Computed values

## diffusion of the pair of substitutional Ru and a vacancy on Al sites along the Σ3 (112)[1-10] symmetric tilt grain boundary in CsCl-type RhAl
PBEsol results
remark: not checked against measurements; the defect's lowest form includes an antisite, and might come apart; not relaxed in its magnetic state
defect segregation energy with respect to bulk RhAl (negative = bound): -1.06 eV